First-principles data

r²SCAN run on Zn3Cd5Se4Te4 [R3m, No. 160] finished: formation energy per atom = -0.63 eV per atom
GGA-PBEsol run on ScInAl2N4 [Cm] finished: m_e* = 0.60 m₀
r2SCAN0 run on YSc3O8 [Cm] finished: calculated smallest direct gap = 6.670 eV
LDA run on Zr3S2Se4 [R3, No. 146] finished: m_e* = 0.51 m₀
HSE06 run on Na4Pt2S2TeSe [Cm] finished: formation energy per atom = -0.93 eV per atom
HSE06 run on Hg2Cd2S3Se [Amm2, No. 38] (remark: doubtful: it includes the strain energy of another functional's geometry) finished: formation energy per atom = -0.49 eV per atom
GGA-PBEsol run on Hg3Cd4MgSe8 [P3m1, No. 156] finished: compression modulus = 51 GPa
WC run on Nb3TaB3C [Cm, No. 8] (remark: doubtful: it includes the strain energy of another functional's geometry) finished: formation energy referenced to the Cm phases of TaNb3B4 and TaNb3C4 = 169.6 meV/atom
MS0 run on Al3AsSb2 [P3m1], -0.8% biaxial strain in the (0001) plane finished: calculated VBM–CBM gap = 1.09 eV
GGA-PBEsol run on CdTlIr4Sr4Si2 [I4mm, No. 107] (remark: without LO-TO splitting) finished: highest optical phonon frequency at Γ = 382 cm-1
AM05 run on Sr2Ge [Fm-3m, No. 225], -1.5% uniaxial strain along [111] finished: calculated VBM–CBM gap = 0.48 eV
r2SCAN+rVV10 run on Sr2N2Cl [C2/c, No. 15], -1% biaxial strain in the (001) plane finished: mean atomic volume = 19.3 Å³/atom
SCAN+rVV10 run on SnHgPb2S4 [Pmm2, No. 25] finished: electronic density of states near the Fermi level (within about 0.2 eV) = 0.111 states/eV per atom
r²SCAN run on La2Se3 [C2/m, No. 12] finished: mean atomic volume = 34.9 Å³/atom
EAM (force field) run on Co7Ag [P4/mmm, No. 123] finished: lowest zone-center optical phonon frequency (negative if imaginary) = 71.55 cm-1
optPBE-vdW run on InAu5 [P-6m2, No. 187] finished: mean atomic volume = 19.2 Å³/atom